[r2SCAN] Ti4YLa4N10 in I4/mmm, substrate: SrTiO3(001): strain at the best simple match to SrTiO3(001) = 0.50 %, strain at the best match to SrTiO3(001) that keeps its symmetry = 0.50 %, strain at the best simple match to SrTiO3(001) that keeps its symmetry = 0.5 %, smallest cell that fits SrTiO3(001) within 2% = 15 Å²